Al1 Ni1 (Pm-3m), freestanding [100]-oriented nanowire, 1.71 nm in diameter,, wire stoichiometry Al28Ni28, 56 atoms in the 1D unit cell / r²SCAN / density of states at the Fermi level 0.512 states/(eV atom)
Al1 Ti1 (P4/mmm), random vacancies on the Ti sublattice, 24% of Ti sites, equivalent to 11.8 per 100 total lattice sites / LDA on PBEsol geometries (remark: the lattice partly rebuilt itself on relaxing; a cell changed shape, which a film might not allow; not fully relaxed) / density of states at the Fermi level 0.80 states/(eV atom)